Simulation summary

| Crystal | Symmetry | Theory | Remark | net spin moment [μ_B/atom] |
|---|---|---|---|---|
| AlB2-type titanium diboride | - | r2SCAN | - | 0.00 |
| hexagonal TiMoGe4 (titanium molybdenum germanide) | P6_222, #180 | r2SCAN | - | 0.00 |
| trigonal intermetallic NiZn2 | P-3, #147 | r2SCAN | - | 0.00 |
| cubic ordered MgSe0.75S0.25 | Pm-3m, #221 | r2SCAN | - | 0.00 |
| tetragonal intermetallic Fe3CoAl4 | P4/mmm, #123 | r2SCAN | - | 0.12 |
| hexagonal La17ScZn18Si18 (lanthanum scandium zinc silicide) | P-62m, #189 | PBEsol | - | 0.00 |
| orthorhombic Y2SeS2 | Ibca, #73 | r2SCAN+rVV10 | - | 0.00 |
| ThHfZrN4 | Cmc21 | r2SCAN | - | 0.00 |
| MgZr6N8 | Fm-3m | PBEsol | - | 0.00 |
| LaCoN | P42/mmc | r2SCAN | - | 0.00 |
| orthorhombic Cd2GeAs4 | Pnma, #62 | r2SCAN | - | 0.00 |
| tetragonal BaZn2Ga2N4 (barium zinc gallium nitride) | P4_2/m, #84 | PBEsol | - | 0.00 |
| hexagonal intermetallic YZrOs4 | P6_3mc, #186 | r2SCAN | - | 0.00 |
| monoclinic Sr5Ta6O20 (strontium tantalum oxide) | Cm, #8 | r2SCAN+rVV10 | - | 0.00 |
| cubic YTa26C27 (yttrium tantalum carbide) | Fm-3m, #225 | r2SCAN | - | 0.00 |
| HgHfN2 | R-3m | r2SCAN+rVV10 | - | 0.00 |
| triclinic InAs3O6 | P-1, #2 | HSE06 | - | 0.00 |
| orthorhombic sodium chromate(VI) | Fddd, #70 | r2SCAN | - | 0.00 |
| Cd2GeTe4 | I-4 | r2SCANh | - | 0.00 |
| tetragonal intermetallic Th2Pt2PbSn | P-4m2, #115 | r2SCAN+rVV10 | - | 0.00 |
| orthorhombic Pb3MgSe4 (lead magnesium selenide) | Cmmm, #65 | r2SCAN+rVV10 | - | 0.00 |
| cubic CsTaW3O12 (cesium tantalum tungsten oxide) | P2_13, #198 | PBEsol | - | 0.00 |
| orthorhombic KGd3O2NI3 | Fmmm, #69 | r2SCAN+rVV10 | - | 0.00 |
| trigonal CsBa6TiRu4O18 | P-3m1, #164 | r2SCAN+rVV10 | the magnetic order is undecided | 0.03 |
| P15S2 | P1 | r2SCAN+rVV10 | - | 0.00 |
| orthorhombic Sr2Pb5Cu2S8 (strontium lead copper sulfide) | Cccm, #66 | r2SCAN | - | 0.00 |
| V12ReOs3 | Pm-3m | PBEsol | - | 0.00 |
| Nb4Al4Si2C9 | P-3m1 | r2SCAN | - | 0.00 |
| cubic Pd3AlTaSe4 (palladium aluminum tantalum selenide) | P-43m, #215 | r2SCAN | - | 0.00 |
| Si3Te2O12 | R-3 | HSE06 | - | 0.00 |
| monoclinic LiSrAl2N3 (lithium strontium aluminum nitride) | C2/m, #12 | HSE06 | - | 0.00 |
| orthorhombic CsMg4B3N6 | Immm, #71 | r2SCAN | - | 0.00 |